Computed values

| crystal | symmetry | system | method | remark | surface energy per unit area [J m-2] |
|---|---|---|---|---|---|
| tetragonal La7Pt20B8 | I4/mmm, no. 139 | (116) surface plane | r2SCAN | - | 1.34 |
| hexagonal PdW2N3 | P-6m2, no. 187 | (10-11) surface plane | PBEsol | - | 2.35 |
| monoclinic FeCo2Ge2As4 | P21/c, no. 14 | (010) surface plane, spin-paired calculation | r2SCAN | - | 1.26 |
| Mg15Te4Se11 | P3m1 | (11-22) surface | r2SCAN | - | 0.54 |
| hexagonal Zr5AgGa3 | P63/mcm, no. 193 | (0001) surface plane | r2SCAN | - | 1.75 |
| monoclinic Zn7Ge(SH)16 | C2, no. 5 | (111) surface plane | r2SCAN | - | 0.25 |
| trigonal Ta3In3C2 | P-3m1, no. 164 | (0001) surface plane | r2SCAN | - | 0.62 |
| orthorhombic germanium(IV) sulfide | Fdd2, no. 43 | (100) surface plane | r²SCAN+rVV10 | - | 0.46 |
| cubic TaFeGe | F-43m, no. 216 | (311) surface plane | r2SCAN | - | 2.29 |
| tetragonal Ti2Cu2GeSi | I4mm, no. 107 | (110) surface plane | r2SCAN | - | 1.72 |
| monoclinic Ta4NbRe5 | Pm, no. 6 | (11-1) surface plane | r2SCAN | - | 3.23 |
| orthorhombic Ga2SnO4 | Ama2, no. 40 | (010) surface plane | r2SCAN | - | 0.76 |
| cubic MgNbRhZn | F-43m, no. 216 | (110) surface plane | r2SCAN | - | 1.84 |
| triclinic Ni4(NO2)(NO3)7 | P1, no. 1 | (011) surface plane | r²SCAN+U+rVV10 | may be polar | 0.35 |
| monoclinic NbTe2I2 | C2/m, no. 12 | (100) surface plane | r²SCAN+rVV10 | - | 0.22 |
| monoclinic LiCu2SbO4 | C2/c, no. 15 | (001) surface plane | r2SCAN | - | 0.77 |
| Mg15NiSi16As32 | P2 | (102) surface | r2SCAN | may be polar | 0.92 |
| orthorhombic ScTi2Al3 | Cmmm, no. 65 | (131) surface plane | PBEsol | - | 1.66 |
| Al2S3 | R3m | (11-26) surface | r²SCAN+rVV10 | - | 0.69 |
| Zn2Ti3O8 | P-1 | (1-11) surface | r2SCAN | - | 1.07 |
| Sb2Te | R-3m | (0001) surface | r²SCAN+rVV10 | - | 0.19 |
| Heusler ScNi2Al | - | (110) surface plane, spin-paired calculation | r2SCAN | - | 1.62 |
| trigonal Ir3Be2Al | P-3m1, no. 164 | (10-11) surface plane | r2SCAN | - | 2.73 |
| hexagonal BaCuSi | P63/mmc, no. 194 | (11-24) surface plane | r²SCAN+rVV10 | - | 0.91 |